DFT results

a-In–Ga–Zn–O with cation ratio In:Ga:Zn = 3:2:1, O atom (bonded to 1 In and 2 Ga; to 2 In and 2 Ga without the defect; 2.50 Å from the defect) at interstitial H (charge -1; as a hydroxyl; nearest metals In at 2.6 Å, Ga at 2.6 Å, In at 2.6 Å, In at 2.6 Å and Ga at 2.9 Å)
functional: HSE06 on r²SCAN geometries
remark: such values missed their lab check; a learned potential made the glass; it may ionize in a larger cell; metals trap two of the electrons, and in HSE06 such forms are almost never as stable as charge +1
oxygen-17 quadrupolar coupling C_Q: 5.37 MHz

a-In–Ga–Zn–O with cation ratio In:Ga:Zn = 5:1:3, O atom (neighbours Zn at 2.02 Å (which has 3 O), Zn at 2.04 Å (4 O), In at 2.12 Å (5 O), In at 2.18 Å (5 O); 2.82 Å from the defect) at an O vacancy holding one H (charge +1; as H on metal; the missing O was bonded to 2 In and 2 Zn; nearest metals In at 1.9 Å, Zn at 2.0 Å, Zn at 2.4 Å, In at 2.6 Å and Ga at 3.5 Å)
functional: DFT (r2SCAN)
remark: such values missed their lab check; a learned potential made the glass
oxygen-17 quadrupolar coupling C_Q: 3.72 MHz
EFG tensor asymmetry: 0.40

a-In–Ga–Zn–O with cation ratio In:Ga:Zn = 2:1:3, O atom (bonded to 1 In and 3 Zn; 3.50 Å from the defect) at an O vacancy (charge +2; the missing O was bonded to 2 Ga and 2 Zn; nearest metals Ga at 1.9 Å, Zn at 2.4 Å, Ga at 2.4 Å, Zn at 2.5 Å and Zn at 3.6 Å)
functional: LAK on r²SCAN geometries
remark: such values missed their lab check; a learned potential made the glass; includes a lasting rearrangement of the glass
oxygen-17 quadrupolar coupling C_Q: 1.21 MHz

a-In–Ga–Zn–O with cation ratio In:Ga:Zn = 3:1:1, O atom (bonded to 2 In and 1 Zn; 2.88 Å from the defect) at interstitial H (charge -1; as H on metal; nearest metals Zn at 1.6 Å, In at 1.9 Å, In at 2.3 Å, Zn at 3.0 Å and Zn at 3.5 Å)
functional: LAK on r²SCAN geometries
remark: such values missed their lab check; a learned potential made the glass; usually not the lowest form at this charge
oxygen-17 quadrupolar coupling C_Q: 3.79 MHz